tetragonal (P42/nmc) ZrO2 with Y on 12.5% of the cation sites and compensating vacancies on 3.12% of the O sites, with the dopants filling adjacent cation planes in turn, normal to the polar phase's c axis (stress-free, Zr28Y4O62 cell) was studied in DFT-LDA, where its minimum pseudocubic lattice parameter equals 5.078 Å, its intermediate edge length of the pseudocubic cell equals 5.078 Å and its longest pseudocubic lattice constant equals 5.088 Å.
monoclinic (P21/c) ZrO2 with Ta on 12.5% of the cation sites and N on 6.25% of the anion sites (stress-free, one quasi-random Zr28Ta4O60N4 cell) was studied in r2SCAN meta-GGA (remark: not checked against measurements), where its minimum pseudocubic lattice parameter equals 5.134 Å, its intermediate edge length of the pseudocubic cell equals 5.191 Å and its longest pseudocubic lattice constant equals 5.326 Å.
m-ZrO2 (space group P21/c) with substitutional La at 6.25% and Ti at 3.12% of cation sites plus charge-compensating vacancies at 1.56% of O sites (0 GPa, Zr29La2TiO63 quasirandom supercell, single configuration) was studied in r2SCAN meta-GGA (remark: not checked against measurements), where its minimum pseudocubic lattice parameter equals 5.200 Å, its intermediate edge length of the pseudocubic cell equals 5.246 Å and its longest pseudocubic lattice constant equals 5.345 Å.
Ce-doped tetragonal ZrO2 (P42/nmc) with 6.25% of the cation sites substituted (on a (111) polar-phase template at -2% epitaxial strain, in its own energetically favored orientation, one Zr30Ce2O64 quasirandom configuration) was studied in DFT-LDA (remark: not checked against measurements), where its minimum pseudocubic lattice parameter equals 5.030 Å, its intermediate edge length of the pseudocubic cell equals 5.036 Å and its longest pseudocubic lattice constant equals 5.121 Å.
Within r2SCAN meta-GGA, tetragonal (P42/nmc) ZrO2 with Sc on 12.5% of the cation sites and compensating vacancies on 3.12% of the O sites (stress-free, one quasi-random Zr28Sc4O62 cell) (remark: not checked against measurements) is found to have a minimum pseudocubic lattice parameter of 5.089 Å, an intermediate edge length of the pseudocubic cell of 5.091 Å and a longest pseudocubic lattice constant of 5.174 Å.
Within DFT-LDA, P21/c Hf0.5Zr0.5O2 with 6.25% of the cations replaced by Al and 6.25% by Ta (on a (001) polar-phase template at +2% epitaxial strain, in its own energetically favored orientation, one Hf14Zr14Al2Ta2O64 quasirandom configuration) (remark: not checked against measurements) is found to have a minimum pseudocubic lattice parameter of 5.050 Å, an intermediate edge length of the pseudocubic cell of 5.058 Å and a longest pseudocubic lattice constant of 5.297 Å.
P21/c-HfO2 (pinned to the (101) surface mesh of the polar phase at -1% biaxial strain, own lowest-energy film orientation) was studied in r2SCAN meta-GGA (remark: not checked against measurements; the monoclinic phase is strongly distorted), where its minimum pseudocubic lattice parameter equals 4.980 Å, its intermediate edge length of the pseudocubic cell equals 5.168 Å and its longest pseudocubic lattice constant equals 5.510 Å.
antipolar Pbca Hf0.5Zr0.5O2 co-doped with 12.5% Gd and 6.25% Ti on the cation sublattice and charge-compensated by 3.12% vacancies on the O sublattice (0 GPa, Hf13Zr13Gd4Ti2O62 quasirandom supercell, single configuration) was studied in r2SCAN+rVV10 (remark: not checked against measurements), where its minimum pseudocubic lattice parameter equals 5.060 Å, its intermediate edge length of the pseudocubic cell equals 5.121 Å and its longest pseudocubic lattice constant equals 5.254 Å.
antipolar Pbca-ZrO2 with 6.25% of the host cations replaced by titanium (on a (001) polar-phase template at +3% epitaxial strain, in its own energetically favored orientation, one Zr30Ti2O64 quasirandom configuration) was studied in DFT (PBEsol) (remark: not checked against measurements), where its minimum pseudocubic lattice parameter equals 4.876 Å, its intermediate edge length of the pseudocubic cell equals 5.181 Å and its longest pseudocubic lattice constant equals 5.406 Å.
tetragonal (P42/nmc) HfO2 with Y on 12.5% of the cation sites and compensating vacancies on 3.12% of the O sites (stress-free, one quasi-random Hf28Y4O62 cell) was studied in DFT (PBEsol) (remark: the tetragonal cell is distorted, and is tetragonal only on average), where its minimum pseudocubic lattice parameter equals 5.097 Å, its intermediate edge length of the pseudocubic cell equals 5.100 Å and its longest pseudocubic lattice constant equals 5.124 Å.
Within HSE06 hybrid DFT, In/Ta co-doped tetragonal Hf0.5Zr0.5O2 (P42/nmc) with 3.12% In and 3.12% Ta on the cation sites (0 GPa, Hf15Zr15InTaO64 quasirandom supercell, single configuration) (remark: not checked against measurements) is found to have a minimum pseudocubic lattice parameter of 5.067 Å, an intermediate edge length of the pseudocubic cell of 5.068 Å and a longest pseudocubic lattice constant of 5.207 Å.
Within DFT (PBEsol), Al,F-codoped t-ZrO2 (P42/nmc) with 6.25% Al on the cation sublattice and 3.12% F on the anion sublattice (0 GPa, Zr30Al2O62F2 quasirandom supercell, single configuration) (remark: not checked against measurements) is found to have a minimum pseudocubic lattice parameter of 5.056 Å, an intermediate edge length of the pseudocubic cell of 5.060 Å and a longest pseudocubic lattice constant of 5.189 Å.